Compound  Symmetry  Case  Functional  Remark  Result
gaseous GeF3  -  name: trifluorogermyl radical  binary-encounter-Bethe (BEB) theory on G0W0 levels//ωB97X-D3(BJ)  not checked against measurements  electron-impact total ionization cross section (TICS) at 100 eV 6.21 Å²; electron-impact total ionization cross section (TICS) at 200 eV 5.60 Å²; electron-impact total ionization cross section (TICS) at 500 eV 3.66 Å²; electron-impact total ionization cross section (TICS) at 1000 eV 2.32 Å²
unsupported 8-cation-layer HfO2 (110) slab cleaved from the monoclinic P21/c phase  -  3 HCl adsorbed on each surface per 38 Å² cell  r²SCAN+rVV10  not checked against measurements  surface stress τ transverse to the 5.25 Å unit-cell edge (τ > 0 tensile) -2.44 N/m
Si0.5Ge0.5(100)-(2×1) slab with every dimer atom bonded to a single H  -  etch step Cl2(g) → Cl (on a further Ge) + Cl (on a further Si), with the surface's Si-Ge parted (the first reaction of Cl2 near the Si-Ge dimer bond of (*Ge)2(*GeH)SiH), near the site: one Ge atom starts bonded to H at 1.54, Si at 2.40, Si at 2.41, Si at 2.44 Å, 1.22 nm² cell  HSE06-D3(BJ)//r²SCAN+rVV10  not checked against measurements; one random arrangement of the alloy  adsorption energy E_ads prior to reaction, with negative values for exothermic adsorption -0.24 eV; reaction energy referenced to the separated reactants -3.27 eV
gaseous Ga(OEt)  -  name: ethoxogallium  G0W0@ωB97X-D3(BJ)//ωB97X-D3(BJ)  -  IE of occupied level 1, numbered from the top with degenerate levels merged 9.2 eV
wurtzite AlN  P63mc  Ti on Al's site next to Zr on Al's site, charge -1, spin 1/2, about Cs symmetry, nucleus: N with 3 Al at 1.87 to 1.89 Å, 1 Ti at 2.09 Å and 1 Zr at 2.59 Å, 2.59 Å from the atom with the most spin  PBEsol on HSE06 geometries  the ground state is unsure  a_iso(¹⁴N) -1.54 MHz; ¹⁴N anisotropic hyperfine constant b (A∥ = a + 2b) 1.50 MHz; spin-up minus spin-down electron count in the atom's Voronoi cell 0.042 electrons
clean β-Si3N4 (0001) surface after reconstruction  -  one impact of a neutral 50 eV Ar atom, θ = 0° from the surface normal, impact parameter b = 0.67 Å (N, depth 0.5 Å) and 1.64 Å (Si, depth 0.9 Å), T_slab = 0 K, depth = 0 at the topmost host atom, negative above  r²SCAN molecular dynamics  one trajectory, not a mean  lattice kinetic energy of the slab at time 31.3 fs 12.89 eV; lattice kinetic energy of the slab at time 58.4 fs 14.95 eV; lattice kinetic energy of the slab at time 127.4 fs 13.49 eV; lattice kinetic energy of the slab at time 168.5 fs 10.11 eV; lattice kinetic energy of the slab at time 207.4 fs 9.03 eV; lattice kinetic energy of the slab at time 248 fs 8.08 eV
ZB gallium arsenide  -  C_i defect, lowest-energy configuration for each charge state  DD-r²SCAN  -  lowest principal elastic dipole moment at charge +1 and EF = Ev (positive sign: defect expands the lattice) -2.3 eV; middle of the three eigenvalues of the elastic dipole P, charge state q = +1, Fermi level pinned at the VBM, P > 0 for expansion 7.7 eV; highest elastic dipole principal value for the defect with charge +1, Fermi level at the top of the valence band (expansion positive) 15.7 eV
α-alumina  -  C_Al–Mg_Al, charge -1, spin 1/2, about C1 symmetry, nucleus: C with 3 O at 1.37 to 1.41 Å, part of the defect and with the most spin  HSE06  -  isotropic ¹³C hyperfine coupling constant 529 MHz; b(¹³C) (where A∥ = a + 2b) 82.1 MHz; spin-up minus spin-down electron count in the atom's Voronoi cell 0.710 electrons; s-projected spin magnetization within the atom's PAW sphere 0.082 electrons; atomic p spin population ρp (PAW sphere) 0.411 electrons
V_N carrying 2 extra H atoms near the Si3N4 interface with the polar faces of Al0.25Ga0.75N  -  1.2 Å into amorphous Si3N4 from interface 1 (metal-polar Al0.25Ga0.75N(0001)/Si3N4)  HSE06  one site in one model  spin-only total magnetic moment of the supercell, charge state +1 0.00 μ_B
(Zn, Zr)-codoped w-GaN with Zn on 16.7% and Zr on 16.7% of cation sites  -  Ga32Zn8Zr8N48 SQS (one configuration), (0001) film strained biaxially by 0%, homogeneous +P to -P or reverse switching through the layered hexagonal structure  LDA  the same calculation in r2SCAN+rVV10 missed its lab check; real films switch at far lower fields  intrinsic coercive field from max. dE/dP along the path, forward switching 30.7 MV/cm; intrinsic coercive field from the maximum slope of the switching path, backward 30.6 MV/cm
reaction Co(EtCp)2* → Co(EtCp)* + (EtCp)* on Si-terminated CoSi2(111) precovered with 4.7 I per nm²  -  slab area 1.49 × 10⁻¹⁴ cm² per cell  optB88-vdW//rev-vdW-DF2  the same calculation in rev-vdW-DF2 missed its lab check on clean surfaces' barriers; DFT didn't follow the whole path; the clean surface's value is doubtful  ΔETS relative to the clean surface (gas-phase reference for both) 0.50 eV
interstitial O near the monoclinic ZrO2(001)/amorphous SiO2 interface  -  on the a-SiO2 side, 4.1 Å from interface 1, bonds to Si: 2 at charge 0, 2 at charge -2  HISS  one site in one model; a metastable level in HSE06; includes a wider rearrangement of the stack; the defect moves or rebonds away from this site; not converged with the cell's size; its depth differs with its charge; the same calculation in HSE06 missed its lab check  Fermi level above the monoclinic ZrO2 VBM at which charge states -1 and -2 have equal formation energy 2.70 eV
Hf0.5Zr0.5O2 with the monoclinic P21/c structure, Tm acceptors on 12.5% of the cation sublattice, O-site vacancies (3.12%) providing charge compensation  -  σ = 0, single SQS configuration, Hf14Zr14Tm4O62  LDA  -  εr^S (static, mean) 17.9; smallest principal value of εr^S (static) 15.4; intermediate principal static dielectric constant at constant strain 18.2; highest principal static relative permittivity at constant strain 20.0
a bilayer of GaSe-type GaInSe2 (Se-In-Ga-Se from the bottom) on ZrSe2 in AbC BaaB stacking  -  sites lettered from the bottom, anions in capitals, strained to a common lattice  LDA  not checked against measurements  energy relative to AbC AccA stacking 25.14 meV per unit cell; spacing of the atomic planes bounding the van der Waals gap 2.997 Å; electrostatic potential jump from the vacuum below to the vacuum above 234.0 mV; interlayer shear mode of rigid layers 9.8 1/cm; wavenumber of the rigid-layer breathing mode 28.0 1/cm
elementary step CH3NCH2CH(CH3)O* → CH3CHCH2NCH3* + O* on the Al/Cu-terminated θ-CuAl2(101) surface  -  -  r²SCAN+rVV10//rev-vdW-DF2  not checked against measurements; the surface itself rearranges  reaction energy with each species adsorbed separately -0.78 eV
cubic InAl3As4  #215  Gd_Al defect, ordered phase of the alloy  DD-RSH-CAM  -  d_min(Gd–As), q = 0 2.78 Å; displacement of Gd from the lattice site in charge state 0 0.04 Å